Calculated properties

Formula; Space group; Case; Theory; Remark; Result
InAl7N8; Cm; H on N's site, an ordered alloy, on the 4b site with 3 Al + 1 In neighbours at a mean 1.92 Å; DFT-HSE06; the host's gap may be too narrow; "(2+/0) defect level above the top of the valence band 2.48 eV; (2+/0) defect level below the bottom of the conduction band 2.07 eV"
α-cristobalite SiO2(101) with 4.9 Si-CH3 per nm²; -; "surface O atom (bonded to 2 Si, and to Al of the adsorbate; 1.5 Å below the adsorbate-free surface's top heavy atom) beside intact adsorbed AlCl3, coverage 0.61 per nm²"; PBEsol ΔSCF on r2SCAN+rVV10 geometries; its lab check passed, but had no case like this; "O 1s BE (vs. E_vac of the adsorbate-free surface, one-point calibration to experiment) 538.23 eV; O 1s BE shift from the substrate signal 1.43 eV"
*CH₃C(CH₂)C(CH₃)CHO + *O → *CH₃C(CH)C(CH₃)CHO + *OH on Ru(101̄5); -; -; r2SCAN+rVV10//rev-vdW-DF2; the same calculation in rev-vdW-DF2 missed its lab check; activation energy Ea (reference: reactants adsorbed separately) 2.01 eV
•Si≡Si3 defect near the SiO₂/Si(001) interface; -; 0.8 Å deep in Si, measured from interface 2; DFT-r2SCAN; "one site in one model; the same calculation in HSE06 failed its lab check"; effective correlation energy U for defect charge q = 0 0.93 eV